Calculated properties

We ran PBEsol on HSE06 geometries on the Zn–Zn complex (Zn_Al–Zn_Al) in wurtzite AlN in P6₃mc, hexagonal (charge +1, spin 3/2, about Cs symmetry, nucleus: N with 3 Al at 1.87 to 1.91 Å and 1 Zn at 1.98 Å, 3.26 Å from the atom with the most spin, mean of 2 alike) and found that its isotropic hyperfine parameter A_iso of ¹⁴N is 2.03 MHz, its ¹⁴N dipolar HFCC A_dip (A∥ = A_iso + 2A_dip) is 2.96 MHz, its ¹⁴N nuclear quadrupole coupling constant is 1.98 MHz and its spin density integrated over the atom's Voronoi cell is 0.225 electrons. When the N–vacancy complex (N_B–V_B) in hexagonal BN (at the measured lattice, charge +1, spin 1, about C2v symmetry, nucleus: N with 1 N at 1.36 Å and 2 B at 1.44 to 1.45 Å, 1.36 Å from the atom with the most spin, mean of 2 alike) is calculated with DD-PBE0 on HSE06 geometries, the isotropic hyperfine parameter A_iso of ¹⁴N is -1.09 MHz, the ¹⁴N dipolar HFCC A_dip (A∥ = A_iso + 2A_dip) is 2.61 MHz, the ¹⁴N nuclear quadrupole coupling constant is 3.41 MHz and the spin density integrated over the atom's Voronoi cell is 0.092 electrons. When the Ca–S complex (Ca_Ga–S_N) in alpha-GaN (charge +1, spin 1/2, about Cs symmetry, nucleus: N with 3 Ga at 1.95 to 2.02 Å and 1 Ca at 2.22 Å, with the most spin) is calculated with r2SCAN on HSE06 geometries (remark: in a test radical the isotropic part was over 25% off the all-electron value), the isotropic hyperfine parameter A_iso of ¹⁴N is 44.0 MHz and the ¹⁴N dipolar HFCC A_dip (A∥ = A_iso + 2A_dip) is 30.9 MHz.